Computed values

Task: estimate the HISS result for a divacancy (V2) (v$_{Si}$–v$_{Si}$) in Si (net spin 0 μB at charge 0 and 1 μB at charge -1) (remark: may be a broken-symmetry spin state; the spin is unsure; such values missed their lab check).
Answer: relaxation energy (charge 0, from the geometry of charge -1) 0.24 eV, Huang Rhys factor (charge 0, from the geometry of charge -1) 16, effective phonon energy (charge 0, along the 0/-1 configuration coordinate) 15 meV, relaxation energy (charge -1, from the geometry of charge 0) 0.23 eV, Huang Rhys factor (charge -1, from the geometry of charge 0) 17 and effective phonon energy (charge -1, along the 0/-1 configuration coordinate) 14 meV

Q: What does DD-r2SCAN give for Ag on Hf's site in monoclinic HfO2 [P21/c] (net spin 1 μB at charge +2 and 0 μB at charge +1, in a metastable form at charge +1) (remark: from an extrapolated curve; such values missed their lab check)?
A: The relaxation energy (charge +2, from the geometry of charge +1) is 1.11 eV and the Huang Rhys factor (charge +2, from the geometry of charge +1) is 34.

Task: estimate the DD-r2SCAN result for Os on the Si site (Os$_{Si}$) in beta-Si$_3$N$_4$ [P6$_3$/m] (net spin 1 μB at charge +1 and 0 μB at charge 0) (remark: such values missed their lab check).
Answer: relaxation energy (charge +1, from the geometry of charge 0) 0.69 eV, Huang Rhys factor (charge +1, from the geometry of charge 0) 15, effective phonon energy (charge +1, along the +1/0 configuration coordinate) 36 meV, relaxation energy (charge 0, from the geometry of charge +1) 0.72 eV, Huang Rhys factor (charge 0, from the geometry of charge +1) 15 and effective phonon energy (charge 0, along the +1/0 configuration coordinate) 38 meV

Task: estimate the r2SCAN result for a missing Si atom (v$_{Si}$) in 3C-SiC (net spin 2 μB at charge 0 and 3 μB at charge -1, in a metastable form at charge 0) (remark: may be a broken-symmetry spin state; such values missed their lab check).
Answer: relaxation energy (charge 0, from the geometry of charge -1) 0.21 eV, Huang Rhys factor (charge 0, from the geometry of charge -1) 3.0, effective phonon energy (charge 0, along the 0/-1 configuration coordinate) 54 meV, relaxation energy (charge -1, from the geometry of charge 0) 0.21 eV, Huang Rhys factor (charge -1, from the geometry of charge 0) 3.0 and effective phonon energy (charge -1, along the 0/-1 configuration coordinate) 55 meV